{"compound": "H interstitial in amorphous In-Zn-O (In:Zn = 1:3)", "system": "EF at the CBM, referenced to ½H₂", "method": "r2SCAN", "remark": "a learned potential made the glass; not checked against measurements", "σ(E_f) over sites, q = +1 [eV]": 0.20}